DFT results

According to OFR2, MnCo7 [Fm-3m, No. 225] (pressurized to 3 GPa) has a calculated energy band gap of 0.00 eV.
At the hybrid DFT (HSE06) level, Heusler TiCu2Al (biaxially strained by -1.2% in the (111) plane) shows an average DOS within approximately ±0.2 eV of the Fermi level of 0.311 states/eV per atom and a mean carrier speed at the Fermi energy of 6.936 10⁵ m/s.